Computed values

| compound | space group | theory | result |
|---|---|---|---|
| TiRu2P3 | #31 | r²SCAN+rVV10 | cell volume per atom 14.3 Å³ per atom |
| AgVNO5 | #2 | r²SCAN+U+rVV10 | theoretical density 4.30 g cm⁻³; energy relative to competing phases 30 meV/atom |
| ScIrS3 | #12 | r²SCAN+rVV10 | net magnetic moment μ 0.00 μB/atom |
| NiAsO4 | P21/c | r²SCAN+U | cell volume per atom 9.4 Å³ per atom |
| TaB6 | P3m1 | r2SCAN meta-GGA | theoretical density 6.75 g cm⁻³; energy relative to competing phases 118 meV/atom; cohesive energy (E_coh) 6.67 eV/atom; total DOS at the Fermi energy 0.16 per eV per atom |
| Mn2Fe2OsF15 | #15 | r²SCAN+U | theoretical density 4.40 g cm⁻³; energy relative to competing phases 13 meV/atom |
| V3O4 | C2/c | r²SCAN+U | shear modulus G 89 GPa; Young's modulus 223 GPa |
| MoCoPd3P5 | P21/m | r²SCAN+rVV10 | E_f -0.47 eV/atom |
| Mg8VO9 | P-31m | r2SCAN meta-GGA | theoretical density 3.84 g cm⁻³; energy relative to competing phases 5 meV/atom; cohesive energy (E_coh) 5.33 eV/atom |
| ZrSnO3 | #14 | r²SCAN+rVV10 | theoretical density 5.93 g cm⁻³; cohesive energy (E_coh) 6.43 eV/atom |
| B20 CrGe | #198 | DFT (PBEsol) | bulk modulus 172 GPa |
| Ta2RhZn | #99 | r2SCAN meta-GGA | calculated band gap 0.00 eV |
| AgFe4F14 | #15 | HSE06 hybrid DFT | average altermagnetic spin splitting (HSE06) 0.014 eV |
| ordered Cs0.25Na1.75S5 | #6 | HSE06 hybrid DFT | calculated band gap 2.78 eV |
| KP3I4 | #2 | r²SCAN+rVV10 | cell volume per atom 35.7 Å³ per atom |
| NiAs-type VTe | P63/mmc | r²SCAN+rVV10 | max. atomic moment 2.51 Bohr magnetons; Js 0.00 T; energy advantage of parallel spin alignment over the best alternative arrangement -164 meV per magnetic atom |
| Cr3Se4 | R-3 | HSE06 hybrid DFT | calculated minimum direct band gap 1.66 eV; calculated fundamental gap including spin–orbit effects 1.37 eV |
| Tl2BaTe2O8 | R-3m | HSE06 hybrid DFT | calculated band gap 3.47 eV |
| Mn3Pt2Se8 | #12 | r2SCAN meta-GGA | shear modulus G 26 GPa; Young's modulus 65 GPa |
| Na2W4O13 | #2 | r2SCAN meta-GGA | cell volume per atom 12.9 Å³ per atom |
| SrCaSi2F12 | #166 | r2SCAN meta-GGA | cell volume per atom 11.2 Å³ per atom |
| LiNi | #187 | DFT (PBEsol) | shear modulus G 41 GPa; Young's modulus 109 GPa |
| Na2Co2WO6 | R3m | r²SCAN+U | theoretical density 5.08 g cm⁻³ |
| Fe7Co3Al10 | #10 | DFT (PBEsol) | calculated band gap 0.00 eV |